DFT results

At the MACE-MPA-0 (machine-learned potential) level, FeScBC (P4/nmm) shows a lowest optical phonon at the zone centre (negative if imaginary) of 123.0 cm⁻¹.
According to PBEsol, NbGaSr$_2$O$_6$ (I4/m) has a lowest optical phonon at the zone centre (negative if imaginary) of 24.42 cm⁻¹, a mean electronic relative permittivity of 4.795, a long-wavelength refractive index (mean over directions) of 2.190 and a birefringence (extraordinary less ordinary index) of 0.013.
According to MACE-MPA-0 (machine-learned potential), Sc2CoNiO6 (P21/c) has a lowest optical phonon at the zone centre (negative if imaginary) of 91.77 cm⁻¹.
According to SevenNet-l3i5 (machine-learned potential), Ni$_4$PtCo$_2$ (Imm2) has a lowest optical phonon at the zone centre (negative if imaginary) of 73.31 cm⁻¹.
At the HSE06 level, LaMg$_4$Ge$_3$ (P4/mmm) shows a lowest optical phonon at the zone centre (negative if imaginary) of 73.56 cm⁻¹.
At the PBEsol level, Sr$_4$Sb$_2$O (I4mm) shows a lowest optical phonon at the zone centre (negative if imaginary) of 65.84 cm⁻¹.
At the r2SCAN level, cubic Laves phase Co$_2$Zr shows a lowest optical phonon at the zone centre (negative if imaginary) of 113.9 cm⁻¹.
According to HSE06, Ag$_2$Sc$_3$ (I4/mmm) has a lowest optical phonon at the zone centre (negative if imaginary) of 84.89 cm⁻¹.
According to PBEsol, Cu4Al5 (P-1) has a lowest optical phonon at the zone centre (negative if imaginary) of 95.37 cm⁻¹.
According to MACE-MPA-0 (machine-learned potential), zinc zirconate (Pnma) has a lowest optical phonon at the zone centre (negative if imaginary) of -52.00 cm⁻¹.
At the MACE-MPA-0 (machine-learned potential) level, Zr$_2$HfS$_6$ (P-3m1) shows a lowest optical phonon at the zone centre (negative if imaginary) of 42.35 cm⁻¹.
According to EAM (force field), Ni$_8$Pt$_4$Co (C2/m) has a lowest optical phonon at the zone centre (negative if imaginary) of 53.91 cm⁻¹.
According to PBEsol, Cs4Li2PBi (Amm2) has a lowest optical phonon at the zone centre (negative if imaginary) of 34.44 cm⁻¹, an onset of strong absorption (10 per μm) of 1.705 eV, a reflectance at 589 nm of 37.35 %, a refractive index at 589 nm of 3.432, an extinction coefficient at 589 nm of 1.506 and a refractive index at 193 nm of 1.011.
According to r2SCAN, Cs2HfO3 (Cmce) has a lowest optical phonon at the zone centre (negative if imaginary) of 23.64 cm⁻¹, a mean electronic relative permittivity of 2.925 and a long-wavelength refractive index (mean over directions) of 1.710.
According to MACE-MPA-0 (machine-learned potential), NiRuCoSi$_6$ (P3m1) has a lowest optical phonon at the zone centre (negative if imaginary) of 71.75 cm⁻¹.
According to PBEsol, TiPtGe (P21/m) has a lowest optical phonon at the zone centre (negative if imaginary) of 89.37 cm⁻¹.
According to MACE-MPA-0 (machine-learned potential), VAgS$_2$ (P6$_3$/mmc) has a lowest optical phonon at the zone centre (negative if imaginary) of 39.93 cm⁻¹.
According to SevenNet-0 (machine-learned potential), AuNa$_4$H$_3$ (Fmmm) has a lowest optical phonon at the zone centre (negative if imaginary) of -262.9 cm⁻¹.
At the PBEsol level, AlIn$_4$N$_2$Sb$_3$ (Imm2) shows a lowest optical phonon at the zone centre (negative if imaginary) of -25.98 cm⁻¹.
At the PBEsol level, MoCs$_4$S$_4$ (P-43m) shows a lowest optical phonon at the zone centre (negative if imaginary) of 28.04 cm⁻¹.
At the r2SCAN level, In$_3$ScC$_3$ (P6$_3$/mmc) (at the lattice parameters of ScGa$_3$C$_3$) shows a lowest optical phonon at the zone centre (negative if imaginary) of -40.32 cm⁻¹.
At the SOGGA level, PbHf$_3$ (Pm-3n) shows a lowest optical phonon at the zone centre (negative if imaginary) of 58.19 cm⁻¹.
According to PBEsol, VZr$_3$C$_2$P$_2$ (P-3m1) has a lowest optical phonon at the zone centre (negative if imaginary) of 70.02 cm⁻¹.
According to HISS, In$_3$LaMg$_4$ (P4/mmm) has a lowest optical phonon at the zone centre (negative if imaginary) of 56.36 cm⁻¹.
According to PET-MAD-S 1.6 (machine-learned potential), Cu$_2$WTi$_3$ (P4/mmm) has a lowest optical phonon at the zone centre (negative if imaginary) of 92.18 cm⁻¹.
At the MACE-MPA-0 (machine-learned potential) level, Cd2HgZnTe4 (Pm) shows a lowest optical phonon at the zone centre (negative if imaginary) of 23.33 cm⁻¹.
At the SevenNet-l3i5 (machine-learned potential) level, InZrNbC (P-3m1) shows a lowest optical phonon at the zone centre (negative if imaginary) of 49.26 cm⁻¹.
According to MACE-MPA-0 (machine-learned potential), InLiKAs (R3m) has a lowest optical phonon at the zone centre (negative if imaginary) of 72.27 cm⁻¹.
At the r2SCAN level, HfSiC$_2$ (P-4m2) shows a lowest optical phonon at the zone centre (negative if imaginary) of 227.6 cm⁻¹.
According to HSE06, NiAs-type TiSb (P63/mmc) has a lowest optical phonon at the zone centre (negative if imaginary) of 146.3 cm⁻¹.
At the PBEsol level, Zn$_2$HgCdTe$_4$ (Cm) shows a lowest optical phonon at the zone centre (negative if imaginary) of 22.19 cm⁻¹.
At the SevenNet-l3i5 (machine-learned potential) level, Ta2CrPd9 (P4/mmm) shows a lowest optical phonon at the zone centre (negative if imaginary) of 57.74 cm⁻¹.